| Crystal | Space group | Case | Theory | Remark | Result |
|---|---|---|---|---|---|
| B2 NiAl | Pm-3m | - | r2SCAN | - | density of states within about 0.2 eV of the Fermi energy 0.412 states/eV per atom; average v_F 7.312 10⁵ m/s |
| Pb2TiNbO6 | Pmm2, No. 25 | - | PBE | - | density of states within about 0.2 eV of the Fermi energy 0.246 states/eV per atom |
| TaMoN | P4/nmm, No. 129 | - | PBEsol | - | density of states within about 0.2 eV of the Fermi energy 0.251 states/eV per atom |
| Zr4TiN5 | R-3m | - | optB88-vdW | - | density of states within about 0.2 eV of the Fermi energy 0.366 states/eV per atom |
| Mg6Zn2PN | P4/mmm, No. 123 | - | PBE+D3 | - | density of states within about 0.2 eV of the Fermi energy 0.379 states/eV per atom |
| Ni2Au3Al3 | P4mm, No. 99 | - | r2SCAN | - | density of states within about 0.2 eV of the Fermi energy 0.348 states/eV per atom |
| ScTiCu2 | P4/mmm, No. 123 | -2.4% biaxial strain in the (001) plane | LDA | - | density of states within about 0.2 eV of the Fermi energy 1.229 states/eV per atom; average v_F 2.287 10⁵ m/s; spin polarisation in the vicinity of the Fermi level 8.19 %; maximum spin magnetic moment on a single atom 0.313 Bohr magnetons |
| hexagonal tungsten mononitride | P-6m2, No. 187 | -0.75% biaxial strain in the (0001) plane | PW91 | - | density of states within about 0.2 eV of the Fermi energy 0.502 states/eV per atom; average v_F 7.215 10⁵ m/s |
| ZrTaGe2 | Pmmm, No. 47 | - | PBEsol | - | density of states within about 0.2 eV of the Fermi energy 0.519 states/eV per atom; average v_F 5.767 10⁵ m/s |
| TeCrO6 | Amm2 | - | SCAN | doubtful | density of states within about 0.2 eV of the Fermi energy 0.114 states/eV per atom |
| bcc beryllium | - | - | PBEsol | - | density of states within about 0.2 eV of the Fermi energy 0.109 states/eV per atom; structural energy difference ΔE relative to the hcp phase 98.14 meV per atom |
| PbCdS2 | P-6m2, No. 187 | on the lattice of PbZnS2 | vdW-DF-C09 | - | density of states within about 0.2 eV of the Fermi energy 0.533 states/eV per atom |